Computed values

Within DD-RSH-CAM, S_Se in antimonselite (Sb2Se3) (substitutional on Wyckoff letter c (multiplicity 4), antimony coordination number 3, mean neighbour distance 2.76 Å) is found to have a S–Se nearest-neighbour bond length for charge +2 of 2.24 Å and a distance of the S atom from the lattice site, charge +2 of 0.88 Å.